Calculated properties

With r²SCAN+rVV10, we obtain for Ba2LaAlSe5 (Cmc21) a computed direct-gap volume deformation potential aV of 1.39 eV and a bulk modulus (K) of 38.2 GPa.
With r²SCAN+rVV10, we obtain for FeTa2Se5 (Cmcm) a minimum Fe–Se interatomic distance of 2.36 angstrom and a minimum Ta–Se interatomic distance of 2.58 angstrom.
With r²SCAN+rVV10, we obtain for monoclinic AgBSe2 (C2/c) a Se-site Vzz of -19.5 ×10²¹ V/m² and an asymmetry parameter of the electric field gradient at Se of 0.57.
Calculations on cubic La12Si6Bi (Im-3) with r²SCAN yield a mean local plus induced spin moment per La atom of 0.23 μB and a mean local plus induced spin moment per Bi atom of 0.04 μB.
Calculations on orthorhombic Pa3B2C4 (Immm) with r²SCAN yield an enthalpy of formation of -0.64 eV per atom.
Calculations on orthorhombic Y2ScSbO7 (Imma) with r²SCAN yield an elastic stiffness constant C11 of 296 GPa, an elastic stiffness constant C12 of 119 GPa, an elastic stiffness constant C13 of 101 GPa, an elastic stiffness constant C22 of 333 GPa, an elastic stiffness constant C23 of 117 GPa and an elastic stiffness constant C33 of 322 GPa.
With r²SCAN, we obtain for LaScMg4 (F-43m) a L* (CIELAB colour) of 82, an a* of -1, a b* (CIELAB color) of -1 and a CIELAB chroma C* of 2.
With r²SCAN, we obtain for monoclinic La3Ni2Ga4 (C2/m) a bare Drude plasma energy of 2.60 eV, an unscreened plasma energy (minimum over polarisation directions) of 2.02 eV, a lowest plasmon excitation energy of 12.81 eV, a plasmonic FOM (−Re ε/Im ε) at 633 nm of 0.10, a fraction of incident sunlight absorbed by an opaque specimen of 42 % and a visible transmittance T_vis at a film thickness of 10 nm of 26 %.
With r²SCAN, we obtain for Y2MgPd5Zn2 (P4/mbm) a bare plasma frequency ωpl of 4.11 eV, a vF,rms of 5.12 ×10⁵ m/s, a ρ·λ of 15.8 ×10⁻¹⁶ Ω m², a plasma frequency along the direction where it is lowest of 3.29 eV, a max. plasma freq. of 5.39 eV and a resistivity scaling figure of merit ρλ for the best axis of 9.53 ×10⁻¹⁶ Ω m².
Calculations on tetragonal ZrPd7Sb2 (I4/mmm) with r²SCAN yield a rigidity modulus of 46.1 GPa, a Young's modulus of 125 GPa, a Poisson ratio of 0.36, a density of 9.97 g/cc, a bulk modulus (K) of 146 GPa and a universal elastic anisotropy index of 1.1.
With r²SCAN, we obtain for TaGa2 (I41/amd) a Ta 5d projected DOS at the Fermi level (states/eV per Ta atom) of 0.47, a Ga 4s projected DOS at the Fermi level (states/eV per Ga atom) of 0.026 and a Ga 4p projected DOS at the Fermi level (states/eV per Ga atom) of 0.10.
Calculations on monoclinic RbTlCdBr4 (P21/m) with r²SCAN+SOC yield a spin-orbit-induced spin splitting in the valence band of 0.00 meV, a spin-splitting parameter α of the valence band of 0.00 eV Å, a spin splitting of the conduction band of 0.00 meV and a linear spin-splitting coefficient of the conduction band of 0.00 eV Å.
With r²SCAN, we obtain for orthorhombic BiP2O6 (Cmcm) a computed band gap with SOC of 0.00 eV.
Calculations on monoclinic SiH2 (P21/m) with r²SCAN+rVV10 shifted to the HSE06 gap yield a long-wavelength limit of the optical refractive index n∞ of 1.93, an optical permittivity ε_opt of 3.74, a refractive index at 589 nm of 1.99, a zero-frequency electronic birefringence Δn(0) of 0.133, a Δn at 589 nm of 0.156 and an Abbe number (νd) of 22.
Calculations on tetragonal Cs3PCl7 (P4/mbm) with r²SCAN+rVV10 yield a P-site Vzz of -0.96 ×10²¹ V/m² and an asymmetry parameter of the electric field gradient at P of 0.03.
With r²SCAN, we obtain for monoclinic BiAuOS (P21) a bulk modulus (K) of 22.2 GPa.